Simulation summary

When a neutral oxygen vacancy (site 3 of 3) in melilite-type Sr2MnGe2O7 (48-atom cell, chemical potentials of the pure elements) is calculated with r2SCAN+rVV10 (remark: doubtful: it includes the strain energy of another functional's geometry), the E_form is 3.78 eV.
We ran optPBE-vdW on a neutral gallium interstitial in ordered Ga0.375Al0.625As (Cm, #8) (64-atom cell, chemical potentials of the pure elements) (remark: doubtful: it includes the strain energy of another functional's geometry) and found that its E_form is 3.01 eV.
When neutral hydrogen in an interstitial position in Ta2V2CN3 (P3m1, #156) (32-atom cell, chemical potentials of the pure elements) is calculated with PBEsol, the E_form is -0.41 eV.
We ran r2SCAN+D3(BJ)-ATM+SOC on a neutral phosphorus-on-rhodium antisite defect in LaRhPF (P4/nmm, #129) (32-atom cell, chemical potentials of the pure elements) (remark: doubtful: it includes the strain energy of another functional's geometry) and found that its E_form is 2.65 eV.
We ran SevenNet-0 (machine-learned potential) on a neutral Zr vacancy (site 2 of 2) in Hf3Zr2Se6Te4 (P3m1) (45-atom cell, from the pure elements) (remark: doubtful: it includes the strain energy of another functional's geometry) and found that its E_form is 3.85 eV.
We ran MACE-MPA-0+D3(BJ) (machine-learned potential) on a neutral phosphorus vacancy (3-fold site) in BaAgInP2 (C2/m, #12) (30-atom cell, chemical potentials of the pure elements) and found that its E_form is 1.32 eV.
We ran LDA on a neutral niobium vacancy in Sr3Nb2O7 (I4/mmm, #139) (24-atom cell, chemical potentials of the pure elements) (remark: doubtful: it includes the strain energy of another functional's geometry) and found that its E_form is 6.67 eV.
When a neutral magnesium interstitial in Mg2AgO6I (R3, #146) (40-atom cell, chemical potentials of the pure elements) is calculated with MACE-MPA-0 (machine-learned potential), the E_form is -3.18 eV.
When a neutral iridium vacancy (site 2 of 4) in Y3ZrIr8 (Cm, #8) (36-atom cell, chemical potentials of the pure elements) is calculated with PBEsol, the E_form is 2.39 eV.
When a neutral iridium vacancy (next to 10 Ir and 2 V) in VIr8 (I4/mmm, #139) (27-atom simulation cell, V-rich chemical potentials) is calculated with HSE06 (remark: doubtful: it includes the strain energy of another functional's geometry), the E_form is 2.64 eV.
We ran SCAN+rVV10 on a neutral ruthenium interstitial in Ba2RuN2 (I4/mmm, #139) (25-atom cell, chemical potentials of the pure elements) (remark: doubtful: it includes the strain energy of another functional's geometry) and found that its E_form is 2.80 eV.
When a neutral tantalum vacancy in Ba3ScTa2O9 (P-3m1, #164) (30-atom cell, chemical potentials of the pure elements) is calculated with r2SCAN+rVV10, the E_form is 12.65 eV.
We ran r²SCAN on a neutral arsenic-on-palladium antisite defect (12-fold site) in PtPd5As (P4/mmm, #123) (28-atom cell, chemical potentials of the pure elements) and found that its E_form is 0.15 eV.
When a neutral Ga-on-Sn antisite in CuGaSnSe4 (I-4) (35-atom cell, from the pure elements) is calculated with r²SCAN, the E_form is -0.29 eV.
We ran LDA on neutral oxygen in an interstitial position in Zr5N2 (P-1, #2) (28-atom simulation cell, N-rich chemical potentials) (remark: doubtful: it includes the strain energy of another functional's geometry) and found that its E_form is -5.93 eV.
We ran PET-OMAD-S (machine-learned potential) on a neutral palladium vacancy (6-fold site) in Pd5CuSe8 (I-4m2, #119) (28-atom cell, chemical potentials of the pure elements) and found that its E_form is 1.92 eV.
When a neutral Ga-on-As antisite (site 2 of 4) in In7GaP2As6 (Pmm2) (32-atom cell, from the pure elements) is calculated with r²SCAN (remark: doubtful), the E_form is 2.11 eV.
We ran HSE06 on a neutral Mn vacancy (4-fold site) in Mn4SnO8 (C2/m) (26-atom cell, from the pure elements) (remark: not the ground state; doubtful: it includes the strain energy of another functional's geometry) and found that its E_form is 8.21 eV.
We ran MACE-MPA-0 (machine-learned potential) on a neutral silver vacancy in Ca2Ag (I4/mcm, #140) (24-atom simulation cell, Ag-rich chemical potentials) and found that its E_form is 0.98 eV.
When a neutral indium vacancy (site 6 of 6) in In6Al2P5Sb3 (Pm, #6) (32-atom cell, chemical potentials of the pure elements) is calculated with r2SCAN+D3(BJ)-ATM, the E_form is 4.01 eV.
When a neutral gallium-on-lanthanum antisite defect in LaAu2GaSi (P4/nmm, #129) (40-atom cell, chemical potentials of the pure elements) is calculated with PET-OMat-S (machine-learned potential), the E_form is 3.78 eV.
When a neutral strontium vacancy in SrB2MnO6 (R-3, #148) (40-atom cell, chemical potentials of the pure elements) is calculated with r²SCAN, the E_form is 11.22 eV.
When a neutral Nb vacancy (site 2 of 2) in TiNb (I4/mmm) (32-atom cell, Ti-rich) is calculated with PBEsol, the E_form is 2.23 eV.
When a neutral aluminum vacancy (4-fold site) in La2Zn5Al3 (P-4m2, #115) (40-atom cell, chemical potentials of the pure elements) is calculated with HSE06 (remark: doubtful: it includes the strain energy of another functional's geometry), the E_form is 1.44 eV.
When a neutral iodine vacancy (site 2 of 2) in CsAuI4O12 (C2, #5) (36-atom cell, chemical potentials of the pure elements) is calculated with PBEsol, the E_form is 2.94 eV.
When a neutral aluminum vacancy in YPd3Al2 (P6_3/mmc, #194) (36-atom cell, chemical potentials of the pure elements) is calculated with r2SCAN+SOC (remark: doubtful: it includes the strain energy of another functional's geometry), the E_form is 2.36 eV.
We ran PBEsol on a neutral copper-on-germanium antisite defect in Cu2GeSTe2 (Cm, #8) (30-atom cell, chemical potentials of the pure elements) and found that its E_form is 0.31 eV.
When neutral hydrogen in an interstitial position in Mo2Si3C5 (Cm, #8) (30-atom cell, chemical potentials of the pure elements) is calculated with GAM (remark: doubtful: it includes the strain energy of another functional's geometry), the E_form is 0.96 eV.
When a neutral Ge vacancy in MgLa2Ge2 (P4/mbm) (30-atom cell, from the pure elements) is calculated with r2SCAN+SOC (remark: doubtful: it includes the strain energy of another functional's geometry), the E_form is 2.50 eV.
When a neutral zinc vacancy in Ti2ZnSn (P4/mmm, #123) (32-atom cell, chemical potentials of the pure elements) is calculated with PET-MAD-S 1.6 (machine-learned potential), the E_form is 1.73 eV.
We ran PBEsol on a neutral O interstitial in HfNb2IrO8 (Cmmm) (24-atom cell, from the pure elements) and found that its E_form is -0.23 eV.
We ran MACE-MPA-0 (machine-learned potential) on a neutral C vacancy in Mo5Ge3C (P63/mcm) (36-atom cell, from the pure elements) and found that its E_form is -0.11 eV.